Calculated properties

Q: What does r²SCAN+rVV10 give for a surface Cu atom (bonded to O; 2.8 Å below the adsorbate-free surface's top heavy atom; one of 4 alike) beside reacted AlMe2Cl (split into CH3AlCl (on Cu and O) and CH3O (with O from the slab, with no bond to the surface)) on clean Cu₂O(111) (adsorbed at an areal density of 0.81/nm²) (remark: another termination may be more stable; the surface is metastable, as it has a lower form; other products may be lower)?
A: The d_Cu-O is 1.90 Å.